First-principles data

| compound | case | functional | remark | result |
|---|---|---|---|---|
| H-covered Si(001)-2×1, with its top three layers of Ge | reaction H* + H* → H2(g) (recombinative desorption) with one atom from each of two neighbouring top atoms that aren't dimerised (GeH-H and GeH-H), 2.36 nm² slab cell | HSE06-D3(BJ)//r2SCAN+rVV10 | r2SCAN+rVV10 missed its lab check on barriers; a lower path may exist | activation barrier 2.20 eV; reverse barrier (from the adsorbed products) 2.28 eV |
| fluorinated monoclinic ZrO2(-111), with 18.0 F per nm² | etch step HBr(g) → Br (on 1 Zr) + H (on 1 O) (HBr splitting its H-Br bond, starting over Zr and O), 1.33 nm² cell | rev-vdW-DF2//r2SCAN+rVV10 | not checked against measurements; a lower path may exist; a surface atom is also pulled from its site; the surface is metastable, as it has a lower form | activation barrier (from the adsorbed state) 1.45 eV; transition-state energy (relative to the separated reactants) 1.17 eV; reverse barrier 0.35 eV; overall barrier (largest rise from any state to a later one) 1.45 eV |
| a-SiO2 with a surface OH coverage of 4.1 per nm² | reaction iPrOH → OiPr* + H* (by O-H scission, opening one of the surface's Si-O bonds; iPrOH = isopropanol), lateral cell area: 1.45 nm² | HSE06-D3(BJ)//r2SCAN+rVV10 | r2SCAN+rVV10 missed its lab check on barriers; a higher saddle may lie on the way; a lower path may exist; one patch of a glass that a learned potential made; the slab has a lower form | activation barrier (from the adsorbed state) 1.50 eV; transition-state energy (relative to the separated reactants) 0.39 eV |
| amorphous Si3N4 with 4.3 NH2 and 4.3 NH per nm² | reaction N-H* + EtI → N-C2H5* + HI (EtI = iodoethane), 1.16 nm² cell | rev-vdW-DF2//r2SCAN+rVV10 | r2SCAN+rVV10 missed its lab check on barriers; its edge-sharing tetrahedra may be unusually reactive; one patch of a glass that a learned potential made; the slab has a lower form | activation barrier (from the adsorbed state) 1.17 eV; transition-state energy (relative to the separated reactants) 0.65 eV |